PBEsol on HSE06 geometries run on baddeleyite-type HfO2, pair made of Lu incorporated on the Hf sublattice and F incorporated on the O sublattice (Lu_Hf–F_O), charge -1, spin 1/2, on the O site with 3 Hf at a mean 2.08 Å, about C1 symmetry, nucleus: Hf with 7 O at 2.05 to 2.24 Å, 3.38 Å from the atom with the most spin (remark: hardly checked against measurements for such a metal; the orbital term is left out, and may be large; the isotropic part lacks core polarization) finished: Hf-177 isotropic HFCC = 16.5 MHz, ¹⁷⁷Hf anisotropic hyperfine parameter b (A∥ = a + 2b) = -1.17 MHz